First-principles data

Cs3La2CeSe6 (cesium lanthanum cerium selenide) (space group C2/m) was studied in r2SCAN+rVV10, where its effective mass of electrons along the ab-plane normal equals 0.98 m_0, its m_e* along a equals 1.0 m_0 and its electron effective mass m_e* along the b direction equals 1.0 m_0.

Within r²SCAN, CoAlSi (cobalt aluminum silicide) (space group F-43m) is found to have a V/N of 13.5 Å^3/atom.

the Ti-Ni-Pt-Ga compound Ti2NiPtGa2 (space group P-6m2) was studied in r²SCAN, where its bulk modulus B equals 162 GPa.

Within r²SCAN, the La-Au-Zn compound La3Au3Zn8 (space group Immm) is found to have a mean atoms-in-molecules (AIM) basin volume for La of 22.2 Å³, a mean atoms-in-molecules (AIM) basin volume for Au of 23.9 Å³ and a mean atoms-in-molecules (AIM) basin volume for Zn of 17.2 Å³.